## MgO (magnesia) in Fm-3m, No. 225, B at the Mg position paired with Ga at the Mg position, charge +2, atom: Ga with 6 O at 1.98 to 2.10 Å, part of the defect
PBEsol ΔSCF on r2SCAN geometries results
remark: such values missed their lab check, which had only other elements
core-level Ga 2p binding-energy shift (relative to Ga on Mg's site at charge +1): 0.06 eV

## C (carbon) in Fd-3m, No. 227, Ge on a lattice site paired with Mg on a lattice site, minimum-energy configuration at every charge state
HSE06 results
lowest principal value of the elastic dipole (positive if it expands the crystal) (charge +1, Fermi level at the valence band top): 19.4 eV
middle principal value of the elastic dipole (positive if it expands the crystal) (charge +1, Fermi level at the valence band top): 65.9 eV
highest principal value of the elastic dipole (positive if it expands the crystal) (charge +1, Fermi level at the valence band top): 69.5 eV

## AlCl3 adsorbed on Al-terminated θ-CuAl2(001) precovered with 2.2 dmap per nm², 1.83 nm² cell, dmap: 1-dimethylamino-2-propoxide
rev-vdW-DF2 results
remark: this method missed its lab check on clean surfaces; the surface itself rearranges; the layer rearranges into a higher form than its reference, and a lower one may exist
adsorption energy (negative if bound): -2.00 eV

## 4-atom Zn cluster on TiN(111) terminated by a complete F layer at the positions of the next N layer, lowest-energy geometry found, no chemical reaction with the support
PBEsol results
remark: the same calculation in r2SCAN+rVV10 missed its lab check; an idealized termination
binding energy per atom against isolated adatoms (positive if bound): 0.38 eV
energy to detach one atom as an isolated adatom: 0.96 eV
energy per atom relative to the bulk metal: 1.18 eV
binding energy per atom against free atoms (positive if bound): 0.40 eV
energy to split into adsorbed clusters of 2 and 2 atoms: 1.27 eV

## reaction Rh(hfac)(CO)2(g) + AlH3(N(CH3)3)(g) → Rh(s) + AlH2(hfac)(g) + N(CH3)3(g) + 2 CO(g) + 1/2 H2(g), hfac: hexafluoroacetylacetonate
ωB97M-V with measured sublimation enthalpies results
remark: this method missed its lab check
reaction enthalpy at 298 K: -0.93 eV

## wurtzite GaN in P63mc, Fe on Ga's site next to interstitial Li, charge 0, spin 2, about Cs symmetry, nucleus: Fe with 4 N at 1.97 to 2.15 Å and 1 Li at 2.33 Å, part of the defect and with the most spin
r2SCAN on HSE06 geometries results
remark: transition-metal guests' couplings missed their lab check; the orbital term is left out, and may be large
isotropic ⁵⁷Fe hyperfine coupling a: -7.40 MHz
axial ⁵⁷Fe hyperfine coupling b (A∥ = a + 2b): 5.27 MHz

## reaction CoCp(CO)2* → Co(cyclo[CCHCHCHCH])(CO)2* + H* on Co/Si-terminated CoSi(100) precovered with 6.4 Cl per nm², A = 1.56 nm²
harmonic transition-state theory on rev-vdW-DF2 results
remark: this method missed its lab check on clean surfaces' barriers; any barrier to entering the layer is left out; may be too fast, as any rise to the separated fragments isn't counted
log10 of the reaction probability per collision from the gas (300 °C, if the layer doesn't block it): -1.0

## aniline adsorbed on Pt(111), with a quarter layer of O in fcc hollows (2×2), associative (non-dissociative) adsorption at 0.94 nm⁻²
rev-vdW-DF2 results
remark: not checked against measurements; a bond of the surface opens
adsorption energy (negative if bound): -1.69 eV

## alpha-aluminum oxide, N at the O position, spin magnetic moments of 1 and 0 μB in charge states +2 and +1, respectively
r2SCAN results
remark: the spin is unsure; such values missed their lab check
effective phonon energy (charge +2, along the +2/+1 configuration coordinate): 60 meV
relaxation energy (charge +1, from the geometry of charge +2): 1.75 eV
Huang Rhys factor (charge +1, from the geometry of charge +2): 26
effective phonon energy (charge +1, along the +2/+1 configuration coordinate): 61 meV
emission width at 0 K (electron capture at charge +2): 0.85 eV

## the gas-phase ligand exchange RhCl3 + SiH(CH3)3 → RhHCl2 + SiCl(CH3)3
transition-state theory with Eckart tunneling on ωB97M-V//ωB97X-D3(BJ) results
remark: not checked against measurements; in ωB97M-V at 300 °C it's limited by collisions, so only an upper bound; a ground state's spin is unsure; needs a change of spin, so may be far slower; overstated, as the saddle lies below the reactants
log10 of the rate constant in cm³ molecule⁻¹ s⁻¹ (100 °C, singlet path, high-pressure limit): -9.5
log10 of the rate constant in cm³ molecule⁻¹ s⁻¹ (200 °C, singlet path, high-pressure limit): -9.5
log10 of the rate constant in cm³ molecule⁻¹ s⁻¹ (300 °C, singlet path, high-pressure limit): -9.4
log10 of the rate constant in cm³ molecule⁻¹ s⁻¹ (400 °C, singlet path, high-pressure limit): -9.4

## shorted thin-film capacitor of wurtzite-structured Al0.67Sc0.33N(0001) with Ti-terminated TiN(111) as top and bottom electrodes, 8 cation planes thick, ordered alloy with zigzag chains of the rarer cation, rock-salt TiN strained to fit the film, single domain, with 1/3 O added for each outermost cation at its top interface, polarized toward the top interface
TASK on r2SCAN+rVV10 geometries results
remark: not checked against measurements; the electrode is strained by up to 5.6%
shift of the top interface's electron barrier from the stoichiometric interface's: -0.20 eV

## dissociation of adsorbed HCHO into adsorbed CH2 and O on the Hf/N-terminated HfN(100) surface
optB88-vdW//rev-vdW-DF2 results
remark: the same calculation in rev-vdW-DF2 missed its lab check
activation barrier from the adsorbed reactant: 0.90 eV
energy of the transition state relative to the gas-phase reactant: -1.65 eV

## rutile stannic oxide, Ir at the Sn position, charge +2, spin 1/2, about D2h symmetry, nucleus: O with 1 Ir at 1.95 Å and 2 Sn at 2.11 to 2.16 Å, 1.95 Å from the atom with the most spin, mean of 4 alike
HSE06 results
net p spin on the atom (in its PAW sphere): 0.090 electrons

## scission of SiH3CH3* into CH3* and SiH3* on Si-terminated MoSi2 (112) in its tetragonal form, precovered with 5.6 I atoms per nm², A = 1.24 nm²
harmonic transition-state theory on RPBE//rev-vdW-DF2 results
remark: the barrier may be far too high, as the path may not begin at the reactant's lowest pose; the surface itself rearranges; the layer rearranges into a higher form than its reference, and a lower one may exist; the search may have missed a lower arrangement of the layer
log10 of the reaction probability per collision from the gas (300 °C, if the layer doesn't block it): -34.7

## α-cristobalite SiO2(101) with 4.9 nm⁻² of single (non-geminal) silanols and 0.6 nm⁻² of added HCl, recoil ejection of SiCl from the surface, SiCl with 3 Si-O bonds to the surface given 41.5 eV of translational energy straight out along the normal, its Si starting 3.51 Å under the highest atom, single run in a 1.63 nm² cell at 0 K
r2SCAN molecular dynamics results
rise of the SiCl (at 39.09 fs): 3.56 Å
rise of the SiCl (at 45.03 fs): 4.01 Å
rise of the SiCl (at 52.24 fs): 4.54 Å
rise of the SiCl (at 58.61 fs): 5.00 Å
rise of the SiCl (at 66.24 fs): 5.55 Å
rise of the SiCl (at 72.92 fs): 6.02 Å

## bare Ir(111), band of the bend of CH bonded to two C and Ru (mixed with the C-C stretch of CH bonded to two C and Ru; the highest in wavenumber of 6 such; 2 modes per cell) at the reacting site after the step RuCp2 → Ru(C5H5)* + C5H5*, 1.0 nm² cell
PBEsol results
remark: not checked against measurements; the product may have lower forms
infrared intensity (per cell, field normal to the surface): 0.0 km/mol